Simulation summary

At the r2SCAN+rVV10 level, a vacuum-separated Hf0.5Zr0.5O2 (011) slab containing 8 cation planes and constructed from the non-centrosymmetric orthorhombic structure (space group Pca2_1) (3 HF adsorbed for every 37 Å² of each face, alternately stacked Hf and Zr planes, polar direction parallel to c) (remark: not checked against measurements) shows a mean Bader charge of the cations in cation layer 7 from the face the polarization points toward of 2.68 e and a mean Bader charge of the cations in cation layer 8 from the face the polarization points toward of 2.73 e.